DFT results

With r²SCAN+rVV10, we obtain for a 3-layer stack of MoSi2N4 in AbBcBbA BcCaCcB CbBaBbC stacking (site letters run upward through the stack, cations lowercase and anions uppercase) a lattice constant (fixed at the lone layer's) of 2.891 Å. With DD-r²SCAN, we obtain for substitutional phosphorus complexed with substitutional phosphorus (PGe–PGe) in Ge-I (energetically preferred configuration in each charge state) (remark: the pair may not be bound) a lowest principal value of the elastic dipole (positive if it expands the crystal) (charge +2, Fermi level at the valence band top) of -2.2 eV, a middle principal value of the elastic dipole (positive if it expands the crystal) (charge +2, Fermi level at the valence band top) of -1.9 eV and a highest principal value of the elastic dipole (positive if it expands the crystal) (charge +2, Fermi level at the valence band top) of -1.9 eV. Calculations on an O atom (bonded to 1 In and 2 Ga; 3.31 Å from the defect) at an O vacancy holding one H (charge +1; as H on metal; the missing O was bonded to 3 In; nearest metals In at 2.0 Å, In at 2.2 Å, In at 2.5 Å, Ga at 3.4 Å and In at 3.4 Å) in amorphous In-Ga-O with In:Ga = 1:1 with r2SCAN meta-GGA (remark: such values missed their lab check; a learned potential made the glass) yield a quadrupole coupling C_Q of ¹⁷O of 5.21 MHz and a field-gradient asymmetry η of 0.28. With GGA-PBEsol, we obtain for In-doped AlN in the planar-constrained layered hexagonal phase (16.7% overall cation substitution, dopants only in every other (0001) plane) (unstrained Al₄₀In₈N₄₈ supercell) (remark: not checked against measurements) a lattice constant a of 3.372 Å and a lattice constant c of 4.331 Å.